According to GLLB-SC, TaVO5 (Pmm2) has an effective mass of electrons of 2.59 m₀.
At the r2SCAN+rVV10 level, Cs2PbCdBr6 (Pmm2) (remark: doubtful) shows an atomic volume of 37.0 Å³/atom.
According to revTPSS, Ba2ZrTiO6 (P4/mmm) (+3% biaxial strain in the (100) plane) (remark: doubtful) has a direction-averaged hole mass m_h (harmonic mean) of 1.246 m₀.
At the SevenNet-0 (machine-learned potential) level, CsInPb2F6 (R3) shows an atomic volume of 22.9 Å³/atom.